DFT results

formula  space group  method  result
HgInSBr  P3m1  r²SCAN+rVV10  valence-band separation Ev1 − Ev2 0.63 eV
C₉H₇BrO₂  P1  r²SCAN+rVV10  me* 3.90 m_e
SrNi(SeO4)2  R-3  DFT-HSE06  theoretical direct band gap 5.35 eV
La₅Sc₄Ge₄  I4/m  DFT-r2SCAN  average Bader charge of La 1.05 e; average Bader charge of Sc 1.00 e; average Bader charge of Ge -2.19 e